Mn substituting for Si at the (011) twin boundary in C54 TiSi2, 3.53 solute atoms per nm², with a the shortest axis and c the longest by r2SCAN => minimum Mn-Si distance 2.37 Å, minimum Mn-Ti distance 2.57 Å, Bader charge q_B of the Mn impurity 0.03 e, GB expansion along the plane normal, referenced to the clean GB 0.06 Å